{"formula": "an O vacancy with added 2 H near the interface of amorphous Al2O3 on amorphous InGaZn4O7", "case": "0.4 Å into the amorphous Al2O3 from interface 2", "xc": "HISS", "remark": "one site in one model; a nearby site is lower; a lower state of another sort isn't counted; includes a wider rearrangement of the stack; an unsure charge correction; a lower structure may be missing; the passivant doesn't stay bonded at the defect; not checked against measurements", "binding energy of 2 H relative to free atoms (positive = bound), with the Fermi level at the valence band maximum of amorphous InGaZn₄O₇ [eV]": 11.17, "binding energy of 2 H relative to free atoms (positive = bound), with the Fermi level at midgap of amorphous InGaZn₄O₇ [eV]": 7.78}
{"formula": "Si(100)-(2×1):Cl with one Cl on each dimer atom", "case": "etch step (*Si)2(*SiCl)SiCl + Cl(g) → (*Si)2SiCl2 + *SiCl• (Cl• breaking the Si-Si dimer bond), cell area 1.18 nm²", "xc": "HSE06-D3(BJ)//r²SCAN+rVV10", "remark": "not checked against measurements; without the halogen atom's spin-orbit coupling", "ΔE_ads before reaction (negative if bound) [eV]": -0.23, "reaction energy from the separated reactants to the product [eV]": -1.60}
{"formula": "reaction ZrH₃(SH)(g) + e⁻ → ZrH₃⁺(g) + SH(g) + 2e⁻", "xc": "r²SCAN-D4//ωB97X-D3(BJ)", "remark": "not checked against measurements", "Eth (thermochemical, 0 K) [eV]": 11.52}
{"formula": "the gas-phase dissociative electron attachment e⁻ + GaH(NH2)2 → GaH(NH2) + NH2⁻", "xc": "CCSD(T)//ωB97X-D3(BJ)", "remark": "not checked against measurements", "Eth (thermochemical, 0 K) [eV]": 3.21}
{"formula": "reduced-density amorphous InGaZnO₄ (ρ = 4.75 g cm⁻³)", "case": "Zn atom (bonded to 4 O; 3.24 Å from the defect) at interstitial H (charge -1; as a hydroxyl; nearest metals Zn at 2.5 Å, Zn at 2.5 Å, Zn at 3.2 Å, Ga at 3.6 Å and In at 3.6 Å)", "xc": "r2SCAN", "remark": "such values missed their lab check; a learned potential made the glass; metals trap two of the electrons, and in HSE06 such forms are almost never as stable as charge +1", "C_Q(⁶⁷Zn) [MHz]": 23.5, "quadrupolar asymmetry parameter ηQ": 0.79}
{"formula": "non-crystalline HfO₂ carrying 6.7 OH per nm² of surface", "case": "surface O atom (bonded to 3 Hf; 3.9 Å below the adsorbate-free surface's top heavy atom) beside intact adsorbed ZrCp(NMe2)3, 0.84 nm⁻² coverage", "xc": "HSE06 ΔSCF on r²SCAN+rVV10 geometries", "remark": "its lab check passed, but had no case like this; one small patch, and a learned potential made the glass; a bond of the surface opens", "binding energy Eb of the oxygen 1s level with respect to the vacuum level of the surface without adsorbates (calibrated to one measured line) [eV]": 534.24, "ΔEB(O 1s) relative to the substrate line [eV]": -0.11}
{"formula": "oxygen vacancy near the a-SiO₂/a-InGaZnO₄ interface (model 2)", "case": "5.3 Å into the amorphous SiO2 from interface 2, total charge +1, reaction: among the atoms of Si-H-Si, a step that breaks O-Si and Si-H and forms Si-Si and O-H", "xc": "r2SCAN", "remark": "one path at one site in one model; a more direct path may be much lower; an end point may not be fully relaxed; may include a change elsewhere in the stack; more than one step, with one saddle converged; the path dips below its start; not checked against measurements", "Ea,fwd [eV]": 2.72}
{"formula": "amorphous Si2N2O with 1.7 NH2, 3.4 OH and 3.4 NH per nm²", "case": "MoCl5 adsorbed on a full inhibitor layer of (dimethylamino)trimethylsilane (bound by SiMe3(NMe2) + H* → SiC3H9* + C2H7N; 2.5 per nm²), 1.18 nm² cell, gas at 10 Pa", "xc": "transition-state theory on HSE06-D3(BJ)//r²SCAN+rVV10", "remark": "not checked against measurements; its electronic state is in doubt; one patch of a glass that a learned potential made; the slab has a lower form; with estimated vibrations", "base-10 logarithm of the equilibrium fractional coverage of the intact adsorbate at 400 °C, without reactions": -9.6}
{"formula": "clean Mo(110)", "case": "reaction MoO2Cl2 → MoO2Cl* + Cl* at a full inhibitor layer of 1,3-dimethylimidazol-2-ylidene (bound by IMe → C5H7N2* + ½ H2; 2.6 per nm²), A = 1.54 nm², P = 10 Pa", "xc": "transition-state theory on rev-vdW-DF2//r²SCAN+rVV10", "remark": "not checked against measurements; an unconfirmed saddle; the inhibitors move aside, over an unknown barrier; with estimated vibrations", "activation energy for reaction out of the adsorbed state from the Arrhenius equation at 400 °C [eV]": 0.22, "log10 of the forward rate constant from the adsorbed state (s⁻¹) at 400 °C": 11.6, "log10 of the rate constant of the reverse reaction in s⁻¹ at 400 °C": -0.9, "log10 of the reaction probability at 400 °C": 0.0}
{"formula": "pristine RuAl (110) facet", "case": "N atom (bonded to 3 C and Al) of intact adsorbed AlH3(NMe3), 1.00 nm⁻² coverage", "xc": "PBEsol ΔSCF on r²SCAN+rVV10 geometries", "remark": "its lab check passed, but had no case like this; partly dissociated, with a bond stretched by over 18%; the hole is probably overscreened in this small cell", "N 1s BE (vs. EF, one-point calibration to experiment) [eV]": 401.12}
{"formula": "non-crystalline Al₂O₃ carrying 7.2 OH per nm² of surface", "case": "Br atom (no bond to the surface; accepting 3 H bonds from O) of reacted HBr (split into Br (with no bond to the surface) and H (on O)), 0.90 nm⁻² coverage", "xc": "r²SCAN+rVV10", "remark": "one small patch, and a learned potential made the glass; the surface is metastable, as it has a lower form; other products may be lower", "min. accepted H-bond length (H···A, donor O) [Å]": 2.03, "vertical offset Δz from the highest non-H atom of the pre-adsorption surface [Å]": -0.3}
{"formula": "initially bare Cu(110), after adsorbing 2.8 I per nm²", "case": "0.72 nm² cell", "xc": "r²SCAN+rVV10", "remark": "from a provisional projection", "average I–Cu ICOHP of added I bonded to 4 Cu [eV]": -0.82, "⟨ICOBI⟩(I–Cu), added I, CN_Cu = 4": 0.14}
{"formula": "amorphous SiO₂ with an amorphous Al₂O₃ overlayer", "case": "mean line of the regular O atoms inside the amorphous SiO2 in a stack", "xc": "r²SCAN ΔSCF on HSE06 geometries", "remark": "one small model of the interface; includes this model's interface dipole", "ΔEB(O 1s) referenced to the average line position inside the a-Al₂O₃ layer [eV]": 0.68}
{"formula": "clean Pt(111)", "case": "O atom (in C5MoO5; bonded to C; O-C 1.16 Å; one of 3 alike) of the adsorbed product of the step Mo(CO)6 → Mo(CO)5* + CO*, 0.94 nm⁻² coverage", "xc": "r²SCAN+rVV10", "remark": "the program warned about the relaxation's electronic state; the product may have lower forms", "vertical offset Δz from the highest non-H atom of the pre-adsorption surface [Å]": 3.1}
{"formula": "low quartz (silicon dioxide)", "case": "carbon at the oxygen position adjacent to magnesium at the silicon position, charge 0, spin 1, about C1 symmetry, nucleus: C with 1 O at 1.35 Å and 1 Si at 1.84 Å, part of the defect and with the most spin", "xc": "DD-PBE0 on HSE06 geometries", "remark": "the ground state is unsure", "¹³C Fermi contact term a [MHz]": 209, "¹³C anisotropic hyperfine parameter b (A∥ = a + 2b) [MHz]": -39.6, "Voronoi spin population of the atom [electrons]": 1.597}
{"formula": "the aqueous cleavage of the Si-O bond of SiF3-OSO2OH (a cluster model of SiO2 in sulfuric acid) by F⁻", "case": "3 further explicit waters, etchant at 1 mol/L, associative path", "xc": "ωB97M-V/SMD//B3LYP-D4", "remark": "this method missed its lab check", "free energy of the Si–O bond-breaking transition state TS4 relative to the isolated reactants at 25 °C [kJ/mol]": -108.8, "Gibbs free energy change from the separated reactants to the product complex at 25 °C [kJ/mol]": -143.5}
{"formula": "D0a Ni₃Mo", "case": "(010)-oriented top face, current direction [100], single-crystalline, specularity p = 0, a axis shorter than b", "xc": "r²SCAN + a Boltzmann size-effect model", "remark": "not checked against measurements; its bulk resistivity comes from a calculation that missed its lab check", "resistivity of a 5 nm wide square wire at 295 K [micro-ohm cm]": 98.0, "resistivity of a 10 nm wide square wire at 295 K [micro-ohm cm]": 69.3, "resistivity of a 20 nm wide square wire at 295 K [micro-ohm cm]": 55.7}
{"formula": "B-tantala", "case": "interstitial arsenic atom, using elemental reference phases for the atomic chemical potentials", "xc": "rev-vdW-DF2 with HSE06 band edges", "remark": "a lower state may be missing; an unsure finite-size correction; not checked against measurements", "formation energy for EF in the middle of the band gap [eV]": 0.91, "thermodynamically stable charge state at EF = E_VBM + Eg/2 [e]": 5}
{"formula": "MoH₂/MoSi₂(101̄1) (hexagonal phase, Si termination)", "xc": "rev-vdW-DF2", "remark": "the surface itself rearranges; an adsorbed atom has sunk below the surface", "total net Bader charge summed over the adsorbate atoms [e]": -0.42, "change in work function due to adsorption of one adsorbate per 1.07 nm² [eV]": -0.15, "highest harmonic wavenumber of the adsorbate [cm-1]": 1552}
{"formula": "Ru substituting for W in free-standing monolayer 2H-WSe₂", "xc": "HSE06", "remark": "such values missed their lab check", "(0/−) defect level above the top of the valence band [eV]": 1.82, "(0/−) defect level below the bottom of the conduction band [eV]": 0.26, "(0/-1) charge transition level relative to the vacuum level [eV]": -3.65}
{"formula": "oxygen interstitial (O_i) in a-In-Ga-Zn-O with In:Ga:Zn = 2:3:1", "case": "at a site where it rests at charge 0 as a peroxide ion, with O bonded to In at 2.12 Å, In at 2.19 Å, and O bonded to Ga at 2.00 Å, Ga at 2.03 Å, Fermi level at the conduction band minimum, against ½O2", "xc": "r2SCAN", "remark": "a learned potential made the glass; not checked against measurements, and a related check on crystals missed; one site in one model", "formation energy at charge 0 [eV]": 0.93, "formation energy at charge -2 [eV]": -1.01}
{"formula": "OH-terminated anatase TiO₂(001) with 4.7 terminal OH groups per nm²", "case": "reaction O-H* + TiCl4 → O-TiCl3* + HCl (first ligand exchange), surface supercell of 1.28 nm²", "xc": "RPBE//r²SCAN+rVV10", "remark": "r2SCAN+rVV10 missed its lab check on barriers; other bonds change too", "apparent barrier referenced to separated reactants [eV]": 0.36, "energy barrier of the reverse surface reaction, from adsorbed products [eV]": 0.18}
{"formula": "layered hexagonal (held flat) GaN with B on 16.7% of the cation sites", "case": "clamped to the wurtzite phase's (0001) plane at -1% biaxial strain, one quasi-random Ga40B8N48 cell", "xc": "HSE06 on r²SCAN+rVV10 geometries", "remark": "not checked against measurements", "valence-band maximum (VBM) position vs. that of the WZ film, with energies lined up at the anions [eV]": -0.12, "CBM relative to the wurtzite film's CBM (anion-aligned) [eV]": -0.39}
{"formula": "protonolysis reaction NbCl₅(g) + N₂H₄(g) → Nb(NH₂NH)Cl₄(g) + HCl(g)", "xc": "transition-state theory with Eckart tunneling on r²SCAN-D4//ωB97X-D3(BJ)", "remark": "the same calculation in ωB97M-V missed its lab check on rates; overstated, as the saddle lies below the reactants", "common logarithm of the high-pressure limiting rate coefficient in cm³ molecule⁻¹ s⁻¹ at 100 °C": -12.5, "common logarithm of the high-pressure limiting rate coefficient in cm³ molecule⁻¹ s⁻¹ at 200 °C": -13.1, "common logarithm of the high-pressure limiting rate coefficient in cm³ molecule⁻¹ s⁻¹ at 300 °C": -13.5, "common logarithm of the high-pressure limiting rate coefficient in cm³ molecule⁻¹ s⁻¹ at 400 °C": -13.7}